Task: estimate the r2SCAN meta-GGA result for Zr₂SnC MAX phase.
Answer: room-temperature resistivity 17.1 uOhm cm